With harmonic transition-state theory on RPBE//rev-vdW-DF2, we obtain for the reaction CCH2CHCH(O)CHC* → CHCH(O)CHC* + CH2C* on Ru(0001) a log10 of the forward rate coefficient in s⁻¹ at 200 °C of 5.2, a log10 of the forward rate coefficient in s⁻¹ at 300 °C of 6.6, a log10 of the forward rate coefficient in s⁻¹ at 400 °C of 7.6 and a log10 of the reverse reaction rate per site in s⁻¹ at unit coverages and 300 °C of 5.8.
Calculations on the bond-breaking step that turns adsorbed CH2NH into adsorbed CHNH plus hydrogen adatom on Al/Rh-terminated RhAl(110) with harmonic transition-state theory on RPBE//rev-vdW-DF2 yield a log10 of the forward rate coefficient in s⁻¹ at 200 °C of 10.5, a log10 of the forward rate coefficient in s⁻¹ at 300 °C of 10.9, a log10 of the forward rate coefficient in s⁻¹ at 400 °C of 11.3, a log10 of the reverse reaction rate per site in s⁻¹ at unit coverages and 300 °C of 7.6 and a log10 of the reaction probability per incident gas molecule at 300 °C of -2.6.